{"compound": "Mn3VDy4B16", "space_group": "Pm", "method": "r2SCAN", "cell volume per atom [Å3/atom]": 10}
{"compound": "Ge18Si5", "space_group": "I-43m", "method": "r2SCAN", "cell volume per atom [Å3/atom]": 24}
{"compound": "SiAs12O20", "space_group": "I-4", "method": "HSEsol", "cell volume per atom [Å3/atom]": 18}
{"compound": "SnY2Te7", "space_group": "I4/mmm", "method": "optB86b-vdW", "cell volume per atom [Å3/atom]": 31}